DFT results

compound; space group; system; functional; lowest optical phonon at the zone centre (negative if imaginary) [cm⁻¹]
Al4P2BiSb; Pmm2; under uniaxial strain of -2.4% in the [010] direction; MACE-MPA-0 (machine-learned potential); 53.08